DFT results

r2SCAN+rVV10 predicts that S/Mo(211) with 4.1 S atoms nm⁻² adsorbed on the originally clean surface (A = 0.97 nm² per surface cell) (remark: r2SCAN+rVV10's magnetism here may be an artefact; this method missed its lab check on level shifts) has a work function of 4.28 eV and a change in work function from the unmodified surface of 0.08 eV.

RPBE//r2SCAN+rVV10 predicts that initially bare Co(0001), after adsorbing 19.0 H per nm² (0.63 nm² cell) (remark: r2SCAN+rVV10 missed its lab check on level shifts) has a work function of 4.71 eV and a change in work function from the unmodified surface of -0.12 eV.

rev-vdW-DF2 predicts that Al-covered Rh(100) surface (atomic Al adlayer) (lateral cell area: 1.16 nm²) has a work function (0.9 per nm²) of 5.09 eV, a mean Bader charge per adsorbate (0.9 per nm²) of 1.32 e, a work function (3.4 per nm²) of 4.50 eV, a mean Bader charge per adsorbate (3.4 per nm²) of 1.33 e, a work function (5.2 per nm²) of 4.30 eV and a mean Bader charge per adsorbate (5.2 per nm²) of 1.30 e.

RPBE//r2SCAN+rVV10 gives Cl/Ru(10-10) with 1.1 Cl atoms nm⁻² adsorbed on the originally clean surface (A = 0.92 nm² per surface cell) (remark: its electronic state is in doubt; r2SCAN+rVV10 missed its lab check on level shifts; r2SCAN+rVV10's magnetism here may be an artefact) a work function of 4.78 eV and a change in work function from the unmodified surface of 0.21 eV.

DFT-r2SCAN gives a free-standing wire, 0.47 nm across and running along [2-1-10], of Cu2Al3 (P-3m1) (5 atoms per unit cell, composition Al3Cu2) (remark: this method missed its lab check on elements' work functions; magnetic here, unlike the bulk, perhaps spuriously) a work function of 4.04 eV.

RPBE on rescaled r2SCAN geometries predicts that a free-standing wire, 1.54 nm across and running along [001], of HfSi2 (Cmcm) (42 atoms per unit cell, composition Hf14Si28) (remark: this method missed its lab check on elements' work functions; partly reconstructed from the ideal cut) has a work function of 4.01 eV.

PBEsol on rescaled r2SCAN geometries predicts that a free-standing wire, 0.79 nm across and running along [110], of Al3Zr (I4/mmm) (D0₂₃ structure, 16 atoms per repeat unit, composition Al12Zr4) (remark: this method missed its lab check on elements' work functions; run without spin, though it may be magnetic) has a work function of 3.98 eV.

rev-vdW-DF2 gives Cl overlayer of adatoms on Al-terminated NiAl(100) (lateral cell area: 1.0 nm²) a work function (1.0 per nm²) of 4.28 eV, a mean Bader charge per adsorbate (1.0 per nm²) of -0.88 e, a work function (3.0 per nm²) of 4.72 eV, a mean Bader charge per adsorbate (3.0 per nm²) of -0.86 e, a work function (5.0 per nm²) of 5.11 eV and a mean Bader charge per adsorbate (5.0 per nm²) of -0.84 e.